Computed values

crystal	space group	theory	result
Al₂Ni₄Y₂Ca	C2/m	r2SCAN	states at the Fermi level per eV per atom of its element (Ca 3d) 0.25; states at the Fermi level per eV per atom of its element (Y 4d) 0.73; states at the Fermi level per eV per atom of its element (Ni 3d) 0.46; states at the Fermi level per eV per atom of its element (Al 3p) 0.51
AgRbSe₃	C2/c	r2SCAN+rVV10	calculated band gap 0.7 eV
Ga₂CoTa₃C	Fd-3m	r2SCAN	states at Fermi level with spin-orbit coupling 0.36 per eV per atom
VMg₁₄CaO₁₆	Pmmm	r2SCAN+U	largest spin moment within a sphere 2.15 μB
YLa₂Ca₃Te₆	C2/m	r2SCAN+rVV10	states at the Fermi level per eV per atom of its element (Ca 3d) 0.26; states at the Fermi level per eV per atom of its element (La 5d) 1.22; states at the Fermi level per eV per atom of its element (La 4f) 0.15; states at the Fermi level per eV per atom of its element (Y 4d) 0.92; states at the Fermi level per eV per atom of its element (Te 5s) 0.003; states at the Fermi level per eV per atom of its element (Te 5p) 0.064
SnAg₂CaF₈	P2/m	r2SCAN	electron density of states mass 0.57 m_e; effective density of conduction states at 300 K 1.1e+19 per cm³; distance to the next conduction band 3.06 eV; hole mass 12 m_e; hole density of states mass 17 m_e; effective density of valence states at 300 K 1.8e+21 per cm³
Cd₂Fr₂Te₂S	C2/m	HSE06	calculated band gap 2.3 eV
Mg2FeAsO6	R3	r2SCAN+U shifted to the HSE06 gap	onset of direct absorption at 1 per μm 3.88 eV; calculated onset above band gap 0.20 eV; onset of direct absorption at 10 per μm 4.08 eV; direct absorption at 589 nm 0.00 per μm; efficiency of an ideal solar cell 0.5 μm thick by direct absorption 0.2 %